We ran RPBE ΔSCF on r2SCAN+rVV10 geometries on a Zr atom (bonded to 4 N, and to 3 Co of the surface) of intact adsorbed Zr(NEtMe)4 on clean CoSi₂(111) surface with Si–Co–Si trilayer termination (0.91 nm⁻² coverage) (remark: its lab check passed, but had no case like this; its calibration, in a metal, may not carry over; less sure for a transition metal in a compound) and found that its Zr 3d5/2 core-level binding energy relative to EF (calibrated against one experimental peak) is 180.38 eV.
We ran r2SCAN-D4//PBE0-D3(BJ) on the gas-phase reaction [MoH4]2 → 2 MoH4 (remark: not checked against measurements) and found that its dissociation enthalpy ΔH at 298 K is 220.8 kJ mol⁻¹.